Simulation summary

1. Na3Ca2EuBiSb2 [Amm2]: r²SCAN+rVV10 site-resolved magnetic moment (Eu) 6.96 μB
2. Co2NiCu [P4mm]: r2SCAN free-carrier plasma energy without interband screening 6.71 eV, smallest principal Drude plasma energy ħω_p 6.56 eV, energy of the lowest plasmon mode 11.48 eV, localized surface plasmon resonance quality factor −ε_1/ε_2 at 633 nm 0.77, absorptance averaged over the solar spectrum in the opaque limit 28 %, luminous transmittance T_lum for a 10 nm thin film 25 %